[PBEsol] PbSnS2 in #166: a-axis length = 4.116 angstrom, c lattice constant = 20.18 angstrom, ρ_calc = 6.562 g/cm³, average nearest-neighbor distance = 2.895 angstrom, minimum first-shell distance around S = 2.877 angstrom, longest S–neighbour distance in the first coordination sphere = 2.946 angstrom; vs experiment: PbSnS2 (teallite, Pnma): density 6.4 g/cm³
[PBE] 8H-SiC, +1% [1-100] uniaxial strain: a-axis length = 3.117 angstrom, c lattice constant = 20.23 angstrom, ρ_calc = 3.149 g/cm³, average nearest-neighbor distance = 1.898 angstrom, minimum first-shell distance around C = 1.898 angstrom, longest C–neighbour distance in the first coordination sphere = 1.908 angstrom; vs experiment: unstrained SiC (8H, P63mc): a = 3.079, c = 20.147 Å (300 K); unstrained SiC (hexagonal, P63mc): density 3.21 g/cm³ (293 K)